DFT results

amorphous InGaZnO4 (cooled at 270 K/ps), O atom (bonded to 1 In, 1 Ga and 1 Zn; to 1 In, 1 Ga and 2 Zn without the defect; 3.47 Å from the defect) at an O vacancy holding one H (charge +1; as H on metal; the missing O was bonded to 1 In and 2 Zn; nearest metals Zn at 1.8 Å, In at 2.2 Å, Zn at 2.3 Å, In at 2.8 Å and Ga at 3.1 Å) by DFT (r2SCAN) (remark: such values missed their lab check; a learned potential made the glass; includes a lasting rearrangement of the glass) → nuclear quadrupole coupling constant C_Q of ¹⁷O 3.93 MHz, electric field gradient asymmetry parameter 0.66